First-principles data

crystal & case & theory & remark & result \\
\hline
single antimony adatom at an A-type step, with its square microfacet, on Pt(111) & - & transition-state theory on RPBE with PBEsol's prefactor & the same calculation in r2SCAN+rVV10 missed its lab check on barriers & terrace diffusion hop rate per path at 25 °C 9.6e+07 s⁻¹; terrace diffusion hop rate per path at 100 °C 7.4e+08 s⁻¹; terrace diffusion hop rate per path at 250 °C 7.5e+09 s⁻¹; terrace diffusion hop rate per path at 400 °C 2.7e+10 s⁻¹ \\
O vacancy with 2 N in place of 2 O beside it near the interface of Al2SiO5 on GaN(0001) & 0.8 Å inside the a-Al$_{2}$SiO$_{5}$ layer, measured from interface 1 with the Ga-face (0001) of GaN & HISS & one site in one model; shallow levels aren't counted; involves a charge at which two N have bonded as N2 or its anion; the defect moves or rebonds away from this site; includes a wider rearrangement of the stack; its depth differs with its charge & equilibrium charge state with E$_{F}$ = E$_{VBM}$ of GaN 4 e; favored charge state under n-type-limit conditions, E$_{F}$ = E$_{C}$ of GaN -2 e \\
Si$_{3}$H$_{8}$* dissociation to SiH$_{3}$SiHSiH$_{3}$* + H* on the (100) face of Ni-terminated δ-Ni$_{2}$Si, axes chosen so that b < a < c, carrying 13.4 Si per nm² & lateral cell area: 1.05 nm² & rev-vdW-DF2 & not checked against measurements; the surface itself rearranges & reaction energy for separately adsorbed reactants and products -1.42 eV \\
O interstitial at the a-SiO$_{2}$/a-InGaZnO$_{4}$ interface, structural model 2 & host: amorphous InGaZnO$_{4}$, depth from interface 2: 4.0 Å, coordination at charge +2: 2 In + 1 Zn, at charge -2: 2 In + 1 Zn & HSE06 hybrid DFT & one site in one model; the defect moves or rebonds away from this site; its depth differs with its charge & total spin magnetic moment (q = -1) 1 μ_B; O–Zn bond length, the shortest bond of the O atom, in charge state -1 1.967 Å; Q(O) from IAO analysis, charge state -1 -0.71 e; maximum Hirshfeld spin moment on a single atom (O), charge state -1 0.58 μ_B \\